Simulation summary

r²SCAN gives Y2ScInF12 (I-42m) (remark: doubtful: the cell and its end members may not have kept one structure) a formation energy referenced to the C2 phases of YScF6 and YInF6 of -1.803 meV atom⁻¹.